* Sr-Ir-Zn compound SrIrZn2 (P63/mmc): HSE12s density of states N(E) averaged over approximately E_F ± 0.4 eV 0.445 states/eV per atom
* ordered Rb0.5Li0.5Cl (P4/nmm), (100) surface, 4.7 Å film: WC conduction band minimum below the vacuum level 1.57 eV
* ordered Al1.5Ga0.5S3 (Cm): PBEsol Voigt–Reuss–Hill shear modulus 18.71 GPa, Young's modulus E in the Hill approximation 46.68 GPa, highest phonon frequency at q = 0 for the cell used in the calculation 523.1 cm-1, energy relative to the composition-weighted average of Ga2S3 and Al2S3 in their I41md forms 1.489 meV per atom, Hill-averaged Poisson ratio 0.247, longitudinal wave velocity of the polycrystalline aggregate 4.820 km/s
* Sr2HfSnO6 (I4/m), (100) surface, 5.7 Å film: r²SCAN computed E_g^dir 3.637 eV
* Si5GeSn4 (Imm2), neutral Sn-on-Si antisite (site 5 of 5), 30-atom cell, from the pure elements: PBEsol defect formation energy -0.04 eV
* In3BN4 (P63mc), C substituting for N (site 1 of 2), 1 in 16: PBEsol ΔE_sub 2.93 eV
* ZnCd3As4O14 (P1): MACE-MPA-0 (machine-learned potential) ΔH_f -1.41 eV atom⁻¹
* Hf-Ti-Mn-Rh compound HfTiMnRh (P4mm), (110) surface, 10.9 Å film: r2SCAN+rVV10 (remark: doubtful) WF 4.31 eV
* Mg-Cr-Ga compound Mg14CrGa (P-6m2): HSE03 density of states N(E) averaged over approximately E_F ± 0.4 eV 0.329 states/eV per atom, spin polarization ratio near the Fermi energy -6.17 %, maximum local spin moment 4.347 Bohr magnetons
* palladium silicide Pd2Si (P4/nmm), substitutional Ge impurity at the Si site (GeSi), 1 in 8: vdW-DF2 density of states N(E) averaged over approximately E_F ± 0.4 eV 0.194 states/eV per atom
* Ca-Cu-In compound CaCuIn2 (Cmcm), (010) surface, 16.0 Å film: PBEsol average nearest-neighbor distance 2.775 Å, film thickness measured between the outermost atomic centers 14.27 Å, shortest interatomic distance 2.682 Å
* Mn-Ru-Sn compound MnRu2Sn (Fm-3m), (110) surface, 6.5 Å film: r2SCAN+rVV10 (remark: not the ground state) density of states N(E) averaged over approximately E_F ± 0.2 eV 0.898 states/eV per atom, maximum local spin moment 4.028 Bohr magnetons
* Fe-Cr-Mo-Mn compound Fe6Cr2MoMn3 (Immm): GAM (remark: doubtful: it includes the strain energy of another functional's geometry) energy relative to the composition-weighted average of Fe2CrMn and Fe2MoMn in their Fm-3m forms 2.687 meV per atom
* calcium tungsten oxide Ca2WO5 (C2), (001) surface, 10.7 Å film: HSE06 average nearest-neighbor distance 1.948 Å, film thickness measured between the outermost atomic centers 8.692 Å, shortest interatomic distance 1.780 Å
* NbMo2 (I4/mmm), (110) surface, 6.7 Å film: HISS (remark: doubtful: it includes the strain energy of another functional's geometry) surface formation energy 3.41 J m-2
* Ag-Zn-Sn compound Ag6ZnSn2 (Immm), neutral Zn-on-Ag antisite (ZnAg) (11-fold site), 27-atom cell: LDA density of states N(E) averaged over approximately E_F ± 0.4 eV 0.314 states/eV per atom
* aluminum zirconium titanium oxide Al4Zr2TiO12 (R-3): HSE06 ΔH_f -3.22 eV atom⁻¹
* L21 ScCu2Ga: WC density of states N(E) averaged over approximately E_F ± 0.2 eV 0.339 states/eV per atom, mean Fermi speed 6.173 10⁵ m/s
* Ba2LaNbO6 (C2/m): HSE06 unit-cell parameter a 10.49 Å, lattice parameter b 6.080 Å, unit cell dimension c 6.144 Å
* La3Te2S (P-3m1), (11-20) surface, 8.6 Å film: HSE12s density of states N(E) averaged over approximately E_F ± 0.2 eV 0.524 states/eV per atom
* Pd-Ag compound Pd8Ag (I4/mmm), (110) surface, 11.7 Å film: PBEsol density of states N(E) averaged over approximately E_F ± 0.2 eV 1.786 states/eV per atom
* MnCoFe2Pd6Ni6 (I4mm): r²SCAN computed band gap 0.00 eV
* Ca3Au2Ga7 (C2/m), Sc substituting for Ca (16-fold site), 1 in 9: SevenNet-0 (machine-learned potential) ΔE_sub 0.14 eV
* magnesium ruthenium rhodium silicide MgRuRhSi (F-43m), (110) surface, 12.6 Å film: HSE06 computed band gap 0.00 eV